Computed values

Within PBEsol on HSE06 geometries, interstitial Ni in alpha-Al2O3 (R-3c) (charge +2, spin 1, about S6 symmetry, nucleus: Al with 6 O at 1.83 to 2.03 Å, 3.69 Å from the atom with the most spin, mean of 6 alike) (remark: the isotropic part lacks core polarization) is found to have an isotropic ²⁷Al hyperfine coupling a of 2.68 MHz and an axial ²⁷Al hyperfine coupling b (A∥ = a + 2b) of 0.61 MHz. Within HSE, Mn on Al's site in wurtzite AlN (P63mc) (charge +2, spin 1, about C3v symmetry, nucleus: Al with 4 N at 1.86 to 2.00 Å, 3.1 Å from the atom with the most spin, mean of 3 alike) (remark: the isotropic part lacks core polarization) is found to have an isotropic ²⁷Al hyperfine coupling a of 7.37 MHz and an axial ²⁷Al hyperfine coupling b (A∥ = a + 2b) of 1.15 MHz.